crystal	case	functional	remark	result
gaseous CH2SiMe3	name: trimethylsilylmethyl radical	B2GP-PLYP-D3(BJ)//ωB97X-D3(BJ)	not checked against measurements	vertical ionization energy 8.68 eV; adiabatic ionization potential with rearrangement of the cation 6.46 eV; EA (vertical) 0.47 eV; VDE of the anion 1.07 eV
two-atom system of uncharged Mg and V in free space	projectile: Mg, target: V at rest, energy: lab frame, scattering: classical, potential: repulsive part, state: lowest found	scalar-relativistic r2SCAN	not checked against measurements	nuclear contribution to the stopping cross section at 148 eV 196 eV Å²; nuclear contribution to the stopping cross section at 443 eV 317 eV Å²; nuclear contribution to the stopping cross section at 1477 eV 472 eV Å²; nuclear contribution to the stopping cross section at 4431 eV 635 eV Å²